Simulation summary

When LaCeBr6 [P-6] is calculated with r2SCAN+U, the other spins edge below the valence band top is 0.56 eV and the other spins edge above the conduction band bottom is 0.89 eV. We ran r2SCAN+rVV10 on Rb2CrTiS4 [Fddd] and found that its other spins edge below the valence band top is 1.66 eV and its other spins edge above the conduction band bottom is 0.40 eV. We ran r2SCAN+rVV10 on Rb3Mg2US6 [C2/m] and found that its other spins edge below the valence band top is 0.59 eV and its other spins edge above the conduction band bottom is 0.37 eV. We ran r2SCAN+U on Rb3Sr2NpO6 [C2/m] and found that its other spins edge below the valence band top is 1.52 eV and its other spins edge above the conduction band bottom is 0.61 eV. We ran r2SCAN+U on ZnV2O(PO4)2 [Pnma] and found that its other spins edge below the valence band top is 2.06 eV and its other spins edge above the conduction band bottom is 1.28 eV. We ran r2SCAN+U on YBiCr2O8 [F222] and found that its other spins edge below the valence band top is 1.89 eV and its other spins edge above the conduction band bottom is 0.81 eV. We ran r2SCAN on PtAuF6 [P-1] and found that its other spins edge below the valence band top is 0.15 eV and its other spins edge above the conduction band bottom is 1.21 eV. We ran r2SCAN on K3Yb(SO4)3 [Cc] and found that its other spins edge below the valence band top is 0.08 eV and its other spins edge above the conduction band bottom is 5.29 eV. We ran r2SCAN+rVV10 on C14H20N2NiO8S2 [P-1] and found that its other spins edge below the valence band top is 0.28 eV and its other spins edge above the conduction band bottom is 0.01 eV. We ran r2SCAN+U on K2BaUF8 [I-4m2] and found that its other spins edge below the valence band top is 3.20 eV and its other spins edge above the conduction band bottom is 1.08 eV. When Sr2Cu2US5 [C2/m] is calculated with r2SCAN, the other spins edge below the valence band top is 0.33 eV and the other spins edge above the conduction band bottom is 0.41 eV. We ran r2SCAN on RbUBS4 [P2_1/m] and found that its other spins edge below the valence band top is 0.56 eV and its other spins edge above the conduction band bottom is 0.86 eV. When C8H10N4NiO6S2 [P-1] is calculated with r2SCAN+rVV10, the other spins edge below the valence band top is 0.06 eV and the other spins edge above the conduction band bottom is 0.79 eV. We ran r2SCAN+U on V2(PO4)3 [P-1] and found that its other spins edge below the valence band top is 1.02 eV and its other spins edge above the conduction band bottom is 0.09 eV. We ran r2SCAN+U on LuCrO4 [I4122] and found that its other spins edge below the valence band top is 2.06 eV and its other spins edge above the conduction band bottom is 0.66 eV. We ran r2SCAN+U on BaMn2TiSi2O10 [P21/m] and found that its other spins edge below the valence band top is 0.69 eV and its other spins edge above the conduction band bottom is 2.81 eV. We ran r2SCAN+U on Cu4Mg2V6O21 [P1] and found that its other spins edge below the valence band top is 0.12 eV and its other spins edge above the conduction band bottom is 0.12 eV. When Cs2CuI2Cl4 [I4/mmm] is calculated with r2SCAN+rVV10, the other spins edge below the valence band top is 0.25 eV and the other spins edge above the conduction band bottom is 0.03 eV. When Ba3O2(AsO4) [Cmc2_1] is calculated with r2SCAN, the other spins edge below the valence band top is 0.45 eV and the other spins edge above the conduction band bottom is 3.11 eV. We ran r2SCAN+rVV10 on C8H12CoN2O4S [Pmc21] and found that its other spins edge below the valence band top is 0.61 eV and its other spins edge above the conduction band bottom is 1.51 eV. We ran r2SCAN+rVV10 on Ga2PaBr6 [R-3] and found that its other spins edge below the valence band top is 1.67 eV and its other spins edge above the conduction band bottom is 0.44 eV. When Na4La3CeSe8 [R-3m] is calculated with r2SCAN+rVV10, the other spins edge below the valence band top is 1.46 eV and the other spins edge above the conduction band bottom is 0.05 eV. We ran r2SCAN on Gd3Bi5O12 [I-43m] and found that its other spins edge below the valence band top is 0.04 eV and its other spins edge above the conduction band bottom is 0.01 eV. When C11H9Br3Cu2N2O2 [P-1] is calculated with r2SCAN+rVV10, the other spins edge below the valence band top is 0.03 eV and the other spins edge above the conduction band bottom is 1.71 eV.